Computed values

[PBE0-D3(BJ)//ωB97X-D3(BJ)] gaseous Htriaz, name: 1,3-diisopropyltriazene (remark: this method's mean absolute error is over its lab check's limit; more diffuse functions might bind the anion more; the ion is at best metastable): AEA = -0.62 eV
[r²SCAN on r²SCAN+rVV10 geometries] silicon-rich hydrogenated amorphous silicon nitride (SiN:H) with 13% H (modelled as Si52N56H16), reaction Si-H + HF → Si-F + H2 of one molecule with one Si-H bond, at one 1.49 Å bond picked for a low transition state, with the attacked Si bonded to 1 H, 2 N and 1 Si, and the leaving H to 1 Si (remark: not checked against measurements; the glass is a bond-switching model): energy of the unreacted molecule adjacent to the bond vs. the isolated molecule and guest-free glass = -0.47 eV
[CCSD(T)//PBE0-D3(BJ)] gas-phase reaction GaH2Me → GaH2 + Me (remark: not checked against measurements): bond dissociation energy at 298 K (as an enthalpy) = 319.3 kJ/mol
[r²SCAN] amorphous In-Ga-Zn oxide (In:Ga:Zn = 3:1:1), Ga atom (bonded to 5 O; to 4 O without the defect; 3.65 Å from the defect) at an O vacancy (charge +2; the missing O was bonded to 1 In and 2 Ga; nearest metals Ga at 2.0 Å, In at 2.1 Å, Ga at 2.3 Å, Zn at 2.7 Å and In at 3.4 Å) (remark: not checked against measurements; a learned potential made the glass; without the cell's charged background, about 0.2 eV higher per unit of positive charge; with the core hole its sign may differ): initial-state Ga 1s core-level binding energy shift relative to the Ga average in the defect-free film = 0.48 eV, initial-state chemical shift of the Ga 1s XPS binding energy from the same atom's defect-free value = 0.01 eV
[r²SCAN+rVV10] gamma-InSe in R3m, Cl on Se's site, on the 3a site with 3 In neighbours at a mean 2.65 Å: net atomic charge of Cl from Bader analysis, defect charge state +1 = -0.65 e
[ωB97M-V//ωB97X-D3(BJ)] the gas-phase dissociation Si(iPr)Cl3⁻ → SiCl3⁻ + iPr (remark: not checked against measurements): ΔE_diss(0 K) = 1.01 eV
[r²SCAN+rVV10//rev-vdW-DF2] BC on tetragonal MoSi₂(112) with Si termination (remark: the same calculation in rev-vdW-DF2 missed its lab check): formation energy relative to BH₃(g), CH₄(g) and H₂(g) = 1.03 eV
[detailed balance with unit sticking on rev-vdW-DF2] PF₃/NiSi₂(111) (Si-terminated) (remark: this method missed its lab check on binding energies): lg(k_des/s⁻¹) at T = 200 °C = 12.9, lg(k_des/s⁻¹) at T = 300 °C = 13.2, lg(k_des/s⁻¹) at T = 400 °C = 13.5